Simulation summary

With DFT (r2SCAN), we obtain for a neutral As vacancy in B2 UAs (32-atom supercell, As-rich conditions) a formation energy of 2.42 eV.
With hybrid DFT (HSE06), we obtain for a neutral S vacancy (next to 4 Cd and 2 Mg) in Cd₂Mg₂S₃Se (Cmmm) (32-atom supercell, referenced to the pure elements) (remark: doubtful: it includes the strain energy of another functional's geometry) a formation energy of 2.54 eV.
With rev-vdW-DF2, we obtain for a neutral Ti-on-Rh antisite in Zn₂Rh₄TiGe (P4/mmm) (32-atom supercell, referenced to the pure elements) (remark: doubtful: it includes the strain energy of another functional's geometry) a formation energy of 1.34 eV.
Calculations on a neutral Se vacancy (site 3 of 3) in a sheet of Ga₂In₂Se₃Te (32-atom supercell, referenced to the pure elements) with hybrid DFT (HSE06) (remark: doubtful: it includes the strain energy of another functional's geometry) yield a formation energy of 2.40 eV.